InP, P$_{In}$–P$_{In}$, in its lowest form at each charge
functional: DD-r2SCAN
relaxation volume (charge -2, Fermi level at the valence band top): -11.1 Å³
relaxation volume (charge -2, Fermi level at the conduction band bottom): -39.2 Å³
slope of the formation energy with tensile biaxial strain in the (001) plane (charge -2, Fermi level at the valence band top, minimum over orientations): -34 meV/%
slope of the formation energy with tensile biaxial strain in the (001) plane (charge -2, Fermi level at the valence band top, maximum over orientations): 193 meV/%
slope of the formation energy with tensile strain under uniaxial stress along [110] (charge -2, Fermi level at the valence band top, minimum over orientations): -37 meV/%
slope of the formation energy with tensile strain under uniaxial stress along [110] (charge -2, Fermi level at the valence band top, maximum over orientations): 119 meV/%

cubic ZnS, Na$_{Zn}$–V$_{S}$, in its lowest form at each charge
functional: HSE06 hybrid DFT
remark: not checked against measurements
relaxation volume (charge +1, Fermi level at the valence band top): 19.9 Å³
relaxation volume (charge +1, Fermi level at the conduction band bottom): 30.1 Å³
slope of the formation energy with tensile biaxial strain in the (001) plane (charge +1, Fermi level at the valence band top): -77 meV/%
slope of the formation energy with tensile strain under uniaxial stress along [110] (charge +1, Fermi level at the valence band top, minimum over orientations): -48 meV/%
slope of the formation energy with tensile strain under uniaxial stress along [110] (charge +1, Fermi level at the valence band top, maximum over orientations): -30 meV/%

4H-SiC (P6$_3$mc), C$_{i}$–C$_{i}$, in its lowest form at each charge
functional: DD-r2SCAN
remark: not checked against measurements
relaxation volume (charge +2, Fermi level at the valence band top): 19.3 Å³
relaxation volume (charge +2, Fermi level at the conduction band bottom): 20.3 Å³
slope of the formation energy with tensile biaxial strain in the (001) plane (charge +2, Fermi level at the valence band top): -779 meV/%
slope of the formation energy with tensile strain under uniaxial stress along [100] (charge +2, Fermi level at the valence band top, minimum over orientations): -417 meV/%
slope of the formation energy with tensile strain under uniaxial stress along [100] (charge +2, Fermi level at the valence band top, maximum over orientations): -98 meV/%

hexagonal La2O3 (P-3m1), interstitial Ta, in the lowest form on its migration path
functional: DFT (PBEsol)
remark: a rival form or path lies close; not checked against measurements
relaxation volume (charge +2, Fermi level at the valence band top): 17.1 Å³
relaxation volume (charge +2, Fermi level at the conduction band bottom): 17.7 Å³

bixbyite Y$_2$O$_3$, Hf$_{Y}$–V$_{O}$, in its lowest form at each charge
functional: DD-r2SCAN
remark: not checked against measurements
relaxation volume (charge +1, Fermi level at the valence band top): -6.5 Å³
relaxation volume (charge +1, Fermi level at the conduction band bottom): -1.8 Å³
slope of the formation energy with tensile biaxial strain in the (001) plane (charge +1, Fermi level at the valence band top, minimum over orientations): 57 meV/%
slope of the formation energy with tensile biaxial strain in the (001) plane (charge +1, Fermi level at the valence band top, maximum over orientations): 69 meV/%
slope of the formation energy with tensile strain under uniaxial stress along [110] (charge +1, Fermi level at the valence band top, minimum over orientations): 1 meV/%
slope of the formation energy with tensile strain under uniaxial stress along [110] (charge +1, Fermi level at the valence band top, maximum over orientations): 45 meV/%

WC (P-6m2), N trapped at a vacancy of C, N next to 6 W and 2 C
functional: r2SCAN meta-GGA
remark: rough, from a coarse k-mesh
relaxation volume: -0.8 Å³

CaF2 (Fm-3m), La on Ca's site next to O on F's site, in its lowest form at each charge
functional: HSE06 hybrid DFT
remark: not checked against measurements
relaxation volume (charge 0): 10.4 Å³
slope of the formation energy with tensile biaxial strain in the (001) plane (charge 0): -80 meV/%
slope of the formation energy with tensile strain under uniaxial stress along [110] (charge 0): -21 meV/%

AlN, Be$_{Al}$–Zr$_{Al}$, in its lowest form at each charge
functional: r2SCAN meta-GGA
remark: not checked against measurements
relaxation volume (charge 0): 3.7 Å³
slope of the formation energy with tensile biaxial strain in the (001) plane (charge 0): -153 meV/%
slope of the formation energy with tensile strain under uniaxial stress along [100] (charge 0, minimum over orientations): -56 meV/%
slope of the formation energy with tensile strain under uniaxial stress along [100] (charge 0, maximum over orientations): -52 meV/%

diamond cubic Si (Fd-3m), C on Si's site next to Zn on Si's site, in its lowest form at each charge
functional: HSE06 hybrid DFT
relaxation volume (charge -1, Fermi level at the valence band top): -21.6 Å³
relaxation volume (charge -1, Fermi level at the conduction band bottom): -18.8 Å³
slope of the formation energy with tensile biaxial strain in the (001) plane (charge -1, Fermi level at the valence band top, minimum over orientations): 127 meV/%
slope of the formation energy with tensile biaxial strain in the (001) plane (charge -1, Fermi level at the valence band top, maximum over orientations): 186 meV/%
slope of the formation energy with tensile strain under uniaxial stress along [110] (charge -1, Fermi level at the valence band top, minimum over orientations): 50 meV/%
slope of the formation energy with tensile strain under uniaxial stress along [110] (charge -1, Fermi level at the valence band top, maximum over orientations): 123 meV/%

α-Al$_2$O$_3$, Zn$_{Al}$–Cu$_{i}$, in its lowest form at each charge
functional: r2SCAN meta-GGA
remark: not checked against measurements
relaxation volume (charge +1, Fermi level at the valence band top): 15.2 Å³
relaxation volume (charge +1, Fermi level at the conduction band bottom): 23.2 Å³

o-HfO$_2$ (Pca2$_1$), Al$_{Hf}$–Ti$_{Hf}$, in its lowest form at each charge
functional: HSE06 hybrid DFT
remark: the pair may not be bound; not checked against measurements
relaxation volume (charge -2, Fermi level at the valence band top): -0.1 Å³
relaxation volume (charge -2, Fermi level at the conduction band bottom): -2.9 Å³

GaN, Mg$_{Ga}$–Mg$_{Ga}$, in its lowest form at each charge
functional: HSE06 hybrid DFT
remark: not checked against measurements
relaxation volume (charge -1, Fermi level at the valence band top): 6.8 Å³
relaxation volume (charge -1, Fermi level at the conduction band bottom): 0.7 Å³
slope of the formation energy with tensile biaxial strain in the (001) plane (charge -1, Fermi level at the valence band top): -159 meV/%
slope of the formation energy with tensile strain under uniaxial stress along [100] (charge -1, Fermi level at the valence band top, minimum over orientations): -58 meV/%
slope of the formation energy with tensile strain under uniaxial stress along [100] (charge -1, Fermi level at the valence band top, maximum over orientations): -52 meV/%

cubic Sc$_2$O$_3$, Co$_{i}$, in the lowest form on its migration path
functional: r2SCAN meta-GGA
remark: not checked against measurements
relaxation volume (charge +1, Fermi level at the valence band top): 6.1 Å³
relaxation volume (charge +1, Fermi level at the conduction band bottom): 7.4 Å³

ZnSe, Se$_{i}$, in its lowest form at each charge
functional: DD-r2SCAN
remark: not checked against measurements
relaxation volume (charge 0): 29.2 Å³
slope of the formation energy with tensile biaxial strain in the (001) plane (charge 0, minimum over orientations): -158 meV/%
slope of the formation energy with tensile biaxial strain in the (001) plane (charge 0, maximum over orientations): -48 meV/%
slope of the formation energy with tensile strain under uniaxial stress along [110] (charge 0, minimum over orientations): -80 meV/%
slope of the formation energy with tensile strain under uniaxial stress along [110] (charge 0, maximum over orientations): -24 meV/%

ZrSi2 (Cmcm), P trapped at a vacancy of Zr, P next to 2 Si and 5 Zr, one Si atom moved from its own site to a site of Zr
functional: r2SCAN meta-GGA
remark: rough, from a coarse k-mesh
relaxation volume: -0.7 Å³

baddeleyite (ZrO$_2$), C$_{O}$–Mg$_{Zr}$, in its lowest form at each charge
functional: r2SCAN meta-GGA
remark: not checked against measurements
relaxation volume (charge +4, Fermi level at the valence band top): 10.0 Å³
relaxation volume (charge +4, Fermi level at the conduction band bottom): 10.5 Å³
slope of the formation energy with tensile biaxial strain in the (001) plane (charge +4, Fermi level at the valence band top): -72 meV/%
slope of the formation energy with tensile strain under uniaxial stress along [100] (charge +4, Fermi level at the valence band top): 52 meV/%

Ta (Im-3m), Ti on Ta's site next to a vacancy of Ta, in the lowest form on its migration path
functional: RPBE
remark: a rival form or path lies close; the same calculation in PBEsol missed its lab check
relaxation volume: -8.9 Å³

TiC (Fm-3m), interstitial N, another low site, N takes a site of C and pushes that atom out, N next to 6 Ti and 1 C, host C displaced off the lattice sites, 0.17 Å from the nearest ideal C site
functional: r2SCAN meta-GGA
remark: rough, from a coarse k-mesh
relaxation volume: 5.7 Å³

zinc-blende BAs, Ge$_{B}$, in its lowest form at each charge
functional: DD-r2SCAN
remark: not checked against measurements
relaxation volume (charge 0): 15.5 Å³
slope of the formation energy with tensile biaxial strain in the (001) plane (charge 0): -216 meV/%
slope of the formation energy with tensile strain under uniaxial stress along [110] (charge 0): -106 meV/%

cubic Ni$_3$Si (Pm$\bar{3}$m), interstitial sulfur (S$_{i}$) diffusion, at the highest saddle for diffusion in three dimensions, S next to 6 Ni, host Ni displaced off the lattice sites
functional: r2SCAN meta-GGA
remark: rough, from a coarse k-mesh
relaxation volume: 23.4 Å³

tetragonal HfSiO$_4$ (I4$_1$/amd), He$_{i}$, in the lowest form on its migration path
functional: DFT (PBEsol)
remark: not checked against measurements
relaxation volume (charge 0): 2.2 Å³

cubic In$_2$O$_3$, Si$_{In}$–Zn$_{In}$, in its lowest form at each charge
functional: DD-r2SCAN
remark: not checked against measurements
relaxation volume (charge 0): -11.4 Å³
slope of the formation energy with tensile biaxial strain in the (001) plane (charge 0, minimum over orientations): 48 meV/%
slope of the formation energy with tensile biaxial strain in the (001) plane (charge 0, maximum over orientations): 189 meV/%
slope of the formation energy with tensile strain under uniaxial stress along [110] (charge 0, minimum over orientations): -1 meV/%
slope of the formation energy with tensile strain under uniaxial stress along [110] (charge 0, maximum over orientations): 77 meV/%

orthorhombic TiSi (Pnma), I$_{i}$, another low site, I takes a site of Si and pushes that atom out, I next to 7 Ti and 4 Si, host Si displaced off the lattice sites, 0.10 Å from the nearest ideal Si site
functional: r2SCAN meta-GGA
remark: rough, from a coarse k-mesh
relaxation volume: 33.4 Å³

α-quartz SiO$_2$, Mg$_{Si}$–Li$_{i}$, in its lowest form at each charge
functional: r2SCAN meta-GGA
remark: the spin is unsure; not checked against measurements
relaxation volume (charge +1, Fermi level at the valence band top): 21.5 Å³
relaxation volume (charge +1, Fermi level at the conduction band bottom): 36.4 Å³

wurtzite ZnO (P63mc), Os on Zn's site, in its lowest form at each charge
functional: DD-r2SCAN
remark: not checked against measurements
relaxation volume (charge +2, Fermi level at the valence band top): 10.8 Å³
relaxation volume (charge +2, Fermi level at the conduction band bottom): 15.8 Å³
slope of the formation energy with tensile biaxial strain in the (001) plane (charge +2, Fermi level at the valence band top): -183 meV/%
slope of the formation energy with tensile strain under uniaxial stress along [100] (charge +2, Fermi level at the valence band top): -50 meV/%

HfZrO$_4$ (Pc), Y$_{Hf}$–V$_{O}$, an ordered alloy, in its lowest form at each charge
functional: r2SCAN meta-GGA
remark: not checked against measurements
relaxation volume (charge +1, Fermi level at the valence band top): 5.7 Å³
relaxation volume (charge +1, Fermi level at the conduction band bottom): 7.8 Å³
slope of the formation energy with tensile biaxial strain in the (001) plane (charge +1, Fermi level at the valence band top): -62 meV/%
slope of the formation energy with tensile strain under uniaxial stress along [100] (charge +1, Fermi level at the valence band top): -35 meV/%

diamond (C), N$_{C}$–Sn$_{C}$, in its lowest form at each charge
functional: r2SCAN meta-GGA
relaxation volume (charge +1, Fermi level at the valence band top): 16.6 Å³
relaxation volume (charge +1, Fermi level at the conduction band bottom): 17.4 Å³
slope of the formation energy with tensile biaxial strain in the (001) plane (charge +1, Fermi level at the valence band top): -833 meV/%
slope of the formation energy with tensile strain under uniaxial stress along [110] (charge +1, Fermi level at the valence band top, minimum over orientations): -426 meV/%
slope of the formation energy with tensile strain under uniaxial stress along [110] (charge +1, Fermi level at the valence band top, maximum over orientations): -396 meV/%

β-Ga2O3 (C2/m), Fe on Ga's site next to S on O's site, in its lowest form at each charge
functional: r2SCAN meta-GGA
remark: not checked against measurements
relaxation volume (charge +2, Fermi level at the valence band top): 11.7 Å³
relaxation volume (charge +2, Fermi level at the conduction band bottom): 26.1 Å³

cassiterite (SnO$_2$), Zn$_{Sn}$–V$_{O}$, in its lowest form at each charge
functional: HSE06 hybrid DFT
remark: not checked against measurements
relaxation volume (charge +2, Fermi level at the valence band top): 2.5 Å³
relaxation volume (charge +2, Fermi level at the conduction band bottom): 20.1 Å³
slope of the formation energy with tensile biaxial strain in the (001) plane (charge +2, Fermi level at the valence band top): 38 meV/%
slope of the formation energy with tensile strain under uniaxial stress along [100] (charge +2, Fermi level at the valence band top, minimum over orientations): -26 meV/%
slope of the formation energy with tensile strain under uniaxial stress along [100] (charge +2, Fermi level at the valence band top, maximum over orientations): 42 meV/%

NbAl3 (I4/mmm), N trapped at a vacancy of Nb, N next to 5 Al
functional: r2SCAN meta-GGA
remark: rough, from a coarse k-mesh
relaxation volume: -0.6 Å³

zinc-blende GaSb (F-43m), interstitial Na, in the lowest form on its migration path
functional: HSE06 hybrid DFT
remark: not checked against measurements
relaxation volume (charge +1, Fermi level at the valence band top): 17.7 Å³
relaxation volume (charge +1, Fermi level at the conduction band bottom): 42.2 Å³

cubic BN, Ge$_{i}$, in the lowest form on its migration path
functional: HSE06 hybrid DFT
remark: not checked against measurements
relaxation volume (charge 0): 20.9 Å³